Simulation summary

H interstitial in amorphous InGaZnO4 (cooling rate 270 K/ps), E_F = E_CBM, μ = ½E(H2)
functional: DFT-HSE06
remark: a learned potential made the glass; the activation energy is too high, to judge by measurements
sample-to-sample σ of the lowest-site formation energy plus long-range migration barrier, q = +1: 0.13 eV

hydrogen interstitial defect in a-In-Ga-O, In/Ga = 2/1, E_F = E_CBM, μ = ½E(H2)
functional: HSE06 (relaxed in HSE06)
remark: a learned potential made the glass; the activation energy is too high, to judge by measurements
sample-to-sample σ of the lowest-site formation energy plus long-range migration barrier, q = +1: 0.06 eV

H at an interstitial site in amorphous In-Ga-Zn oxide (In:Ga:Zn = 5:1:6 at. ratio), E_F = E_CBM, μ = ½E(H2)
functional: DFT-HSE06
remark: a learned potential made the glass; the activation energy is too high, to judge by measurements
sample-to-sample σ of the lowest-site formation energy plus long-range migration barrier, q = +1: 0.11 eV